Calculations on the reaction Hf(NMe2)4 → HfC8H24N4(H)* (in which the surface's O-H bond parts, with what it took from the surface in brackets; Hf(NMe2)4 = tetrakis(dimethylamido)hafnium) at a full inhibitor layer of butyltrihydroxysilane (bound by Si(nBu)(OH)3 + OH* → SiC4H11O3* + H2O; 4.2 per nm²) on a-HfO2 slab with 6.7 surface OH per nm² (1.19 nm² periodic slab model) with ωB97M-V//r²SCAN+rVV10 (remark: not checked against measurements; one patch of a glass that a learned potential made; the reference layer relaxed to a lower form) yield a reaction energy with the products still adsorbed, referenced to the separated reactants of -1.37 eV.